When HCO adsorbed on Rh(111) precovered with 2.5 Me-amd per nm² (1.57 nm² cell, Me-amd: N,N'-dimethylacetamidinate) is calculated with rev-vdW-DF2, the net atoms-in-molecules (AIM) charge of the adsorbate is -0.48 e, the adsorption-induced work function change is 0.05 eV and the largest harmonic frequency of the adsorbed species is 2797 cm⁻¹.